Ba6PN2F3 (C2/m); r²SCAN+rVV10; energy of formation: -2.1 eV/atom